DFT results

## clean amorphous HfO2, reaction [C6H5N]H* + HfCl4 → [C6H5N]HfCl3* + HCl at a full inhibitor layer of aniline (bound by aniline → C6H6N* + H*; 1.7 per nm²), less one molecule per cell,, lateral cell area 1.19 nm², under 10 Pa of gas
transition-state theory on optB88-vdW//r2SCAN+rVV10 results
remark: not checked against measurements; from a constrained structure, not a true saddle; one patch of a glass that a learned potential made; the reference layer relaxed to a lower form; the true top may be higher; with estimated vibrations
log10(r_net / s⁻¹) per site at 150 °C, competing reactions neglected: -8.2
log10(r_net / s⁻¹) per site at 250 °C, competing reactions neglected: -4.2
log10(r_net / s⁻¹) per site at 350 °C, competing reactions neglected: -1.4

## bare (100) face of TiN, reaction Mo(cht)(CO)3 → C10H7MoO3* + H* (by C-H scission, on the surface's metal atoms; Mo(cht)(CO)3 = tricarbonyl(cycloheptatriene)molybdenum) at a full inhibitor layer of pyridine (bound by pyridine → C5H4N* + ½ H2; 4.5 per nm²), less one molecule per cell,, lateral cell area 1.78 nm², under 10 Pa of gas
transition-state theory on rev-vdW-DF2//r2SCAN+rVV10 results
remark: not checked against measurements; a product has no bond to the surface, and might desorb; assumes that the H is carried off; its electronic state is in doubt; with estimated vibrations
log10(r_net / s⁻¹) per site at 150 °C, competing reactions neglected: -26.7
log10(r_net / s⁻¹) per site at 250 °C, competing reactions neglected: -22.2
log10(r_net / s⁻¹) per site at 350 °C, competing reactions neglected: -19.2